First-principles data

Task: estimate the DFT (r2SCAN) result for the Σ53 (6-41)[11-2] symmetric tilt grain boundary in diamond-cubic Si (remark: may depend on the cell's size).
Answer: minimum Si-Si distance 2.30 Å

Task: estimate the DFT (r2SCAN) result for the (1 0 11)[010] symmetric tilt grain boundary in C11b WSi2.
Answer: shortest Si–Si interatomic distance 2.36 Å, minimum Si-W internuclear distance 2.36 Å and shortest W–W interatomic distance 3.07 Å